DFT results

At the HSE06 hybrid DFT level, an Al-vacancy defect near the interface of pseudomorphically strained Al0.5Ga0.5N on GaN(0001) (d = 6.0 Å into Al0.5Ga0.5N from interface 2, (000-1) N-face of GaN abutting Al0.5Ga0.5N, NN: 4 N) (remark: one site in one model; the defect moves or rebonds away from this site) shows a total spin magnetic moment (q = +3) of 0.00 μ_B and a minimum nitrogen–nitrogen separation across the vacancy in the +3 charge state of 1.26 Å.
At the r²SCAN on HSE06 geometries level, a complex of Zr-site Y and Zr-site Nb (Y(Zr)–Nb(Zr)) in monoclinic ZrO2 in P21/c, monoclinic (charge +1, spin 1/2, about C1 symmetry, nucleus: O with 1 Nb at 1.89 Å, 1 Zr at 2.23 Å and 1 Y at 2.24 Å, 2.86 Å from the atom with the most spin) (remark: in a test radical the isotropic part was over 25% off the all-electron value) shows a Fermi contact hyperfine coupling a_iso of ¹⁷O of -6.50 MHz and an anisotropic ¹⁷O hyperfine coupling constant b (A∥ = a + 2b) of -5.92 MHz.
At the DD-PBE0 on HSE06 geometries level, a complex of an interstitial Cu atom and Si-site Ga (Cu(i)–Ga(Si)) in alpha-quartz SiO2 in P3221, trigonal (charge -1, spin 1/2, about C1 symmetry, nucleus: O with 2 Si at 1.60 to 1.64 Å, 3.24 Å from the atom with the most spin) (remark: this charge is never the stable one) shows a Fermi contact hyperfine coupling a_iso of ¹⁷O of -27.9 MHz, an anisotropic ¹⁷O hyperfine coupling constant b (A∥ = a + 2b) of -5.41 MHz, a ¹⁷O quadrupole coupling constant of -5.32 MHz and a local spin population from Voronoi analysis of 0.039 electrons.
At the RPBE//rev-vdW-DF2 level, the reaction Ir(CH2CH)(C2H4)(acac)* → Ir(CH2CH)(C2H4)* + acac* on Ir(100) (acac: acetylacetonate) (remark: the saddle has no imaginary mode on a rigid slab; the barrier may be too low, as DFT didn't follow the whole path) shows an activation energy (Ea) relative to the adsorbed reactant state of 0.67 eV.
At the RPBE on r²SCAN+rVV10 geometries level, a Pca2_1 HfO2(001) ferroelectric capacitor with Si-terminated WSi2(001) electrodes under short-circuit boundary conditions (8 cation planes thick, tetragonal WSi2 strained to fit the film, abrupt single-domain model, polarization counted from cubic fluorite) (remark: the same calculation in r2SCAN+rVV10 missed its lab check; includes any change in the interface's bonding) shows a Φn(P away from electrode) − Φn(P toward electrode) of -0.95 eV.
At the ωB97X-D3(BJ) level, the gas-phase ligand exchange Pt(acac)2 + SiH2Cl2 → PtH(acac) + SiHCl2OC(CH3)(CHC(CH3)(O)) (acac: acetylacetonate) shows a distance between the newly bonded Si and O atoms in the second product of 1.72 Å, a MBO of the newly formed Si–O bond in product 2 of 1.53 and a Hirshfeld charge on Si in the second product of 0.37 e.
At the ωB97M-V/SMD//B3LYP-D4 level, F⁻ attack on B(OH)2–OSi(OH)3 with B–O bond rupture in water (molecular model of borosilicate glass) (with 2 extra explicit water molecules and 1 M etchant, via an associative route) (remark: this method missed its lab check) shows an activation free energy at 25 °C (largest rise from the reactants or any earlier minimum) of 71.1 kJ mol⁻¹, a common logarithm of the transition-state theory (TST) rate per bond per second in 1 molar etchant at 25 °C of 0.3 and a log_10 of the per-bond second-order Eyring rate constant (M⁻¹ s⁻¹) at 25 °C in the dilute limit of 2.8.
According to HSE06 hybrid DFT, Ta on Hf's site next to a vacancy of O in HfZrO4 in Pc (polar orthorhombic phase, Hf and Zr in alternate (001) planes, charge -2, spin 1/2, on the O site with 1 Hf and 2 Zr at a mean 2.11 Å, about C1 symmetry) has a net spin magnetization summed over all Hf sites of 0.00 electrons, a net spin magnetization summed over all O sites of 0.20 electrons, a net spin magnetization summed over all Ta sites of 0.62 electrons and a net spin magnetization summed over all Zr sites of 0.17 electrons.